Compound	Space group	Case	Method	Result
HfV2WN4	Pmm2	-	r2SCAN+rVV10	density of electronic states g(E) within roughly 0.2 eV on either side of the Fermi level 0.319 states/eV per atom
LaCuAuAg	R3m	-	DFT-HSE06	density of electronic states g(E) within roughly 0.2 eV on either side of the Fermi level 0.479 states/eV per atom; average v_F 5.467 10⁵ m/s
HfTiCoNi	Amm2, orthorhombic	using the HfZrCoNi cell parameters	DFT-PBEsol	density of electronic states g(E) within roughly 0.2 eV on either side of the Fermi level 0.938 states/eV per atom; average v_F 2.535 10⁵ m/s
Ba2CuZnAl2	P-6m2	-	DFT-PBEsol	density of electronic states g(E) within roughly 0.2 eV on either side of the Fermi level 1.003 states/eV per atom; Drude ħω_p (rms average over x, y and z) 4.146 eV; in-plane Drude plasma frequency 4.705 eV; orientationally averaged ρλ figure of merit 13.48 10⁻¹⁶ Ω m²; resistivity–mean free path product in the basal plane 11.62 10⁻¹⁶ Ω m²
SrAuCuGe2	I-4m2, tetragonal	biaxial ε_∥ = +0.75%, (001) plane	DFT-HSE06	density of electronic states g(E) within roughly 0.2 eV on either side of the Fermi level 0.275 states/eV per atom; strain energy 0.828 meV/atom; avg. in-plane stress (+ = tension) 0.894 GPa
BaCdIn3	I4mm	-	DFT-r2SCAN	density of electronic states g(E) within roughly 0.2 eV on either side of the Fermi level 0.361 states/eV per atom; Drude ħω_p (rms average over x, y and z) 4.821 eV; in-plane Drude plasma frequency 5.343 eV; free-carrier plasma energy in the c direction 3.553 eV; orientationally averaged ρλ figure of merit 18.43 10⁻¹⁶ Ω m²; resistivity–mean free path product in the basal plane 15.65 10⁻¹⁶ Ω m²
Ca3AlO	Pm-3m, cubic	+1% [110] uniaxial strain, lateral dimensions fixed	DFT-HSE06	density of electronic states g(E) within roughly 0.2 eV on either side of the Fermi level 0.507 states/eV per atom; strain energy 0.815 meV/atom; axial stress under uniaxial loading (tensile positive) 1.137 GPa
ordered LaP0.75Sb0.25	Cmmm, orthorhombic	using the Y4P3Sb cell parameters	rVV10+U	density of electronic states g(E) within roughly 0.2 eV on either side of the Fermi level 0.161 states/eV per atom